Computed values

In2Ga3As4Sb (space group R3m), -1% biaxial strain in the (0001) plane | HSE06 | strain energy per atom 2.141 meV per atom | average in-plane stress (σxx + σyy)/2 (tensile > 0) -1.329 GPa
tetragonal B₂CO (space group I-42d, #122), at 10 GPa | r²SCAN | calculated VBM–CBM gap 3.50 eV
GeSi11C2 (space group R3m), -0.8% uniaxial strain along [0001] | SevenNet-0 (machine-learned potential) (remark: without LO-TO splitting) | highest Γ-point phonon frequency 678 cm-1
rhombohedral Pb₄SnSe₂Te₃ (space group R3m, #160), -3% biaxial strain in the (0001) plane | HSE06 | volume per atom 30.9 A^3/atom
orthorhombic vanadium molybdenum silicide V₃MoSi₂ (space group Cmmm, #65) | PET-OMAD-S (machine-learned potential) | G_Hill 70.60 GPa | Young's modulus (Voigt–Reuss–Hill average) 189.0 GPa | Poisson's ratio (Voigt–Reuss–Hill average) 0.339 | isotropic aggregate VP 6.710 km/s | aggregate shear-wave velocity VS 3.313 km/s | elastic-constant Debye temperature TD 469.5 K
orthorhombic AgAuCuSbTe₄ (space group P222, #16), on the lattice of AgAuCuVTe4 | PET-MAD-S 1.6 (machine-learned potential) (remark: without LO-TO splitting) | highest Γ-point phonon frequency 154 cm-1
tetragonal Nb-Ru compound NbRu₂ (space group I4/mmm, #139), on the lattice of MoRu2 | r²SCAN | nearest-neighbor distance averaged over all atoms 2.599 Å | mean Nb-site bond distance (CN = 12) 2.788 Å
cubic copper hafnium nitride CuHf₃N₄ (space group Pm-3m, #221) | PET-MAD-S 1.6 (machine-learned potential) | lowest Γ-point phonon frequency excluding acoustic modes (imaginary reported as negative) 83.85 cm-1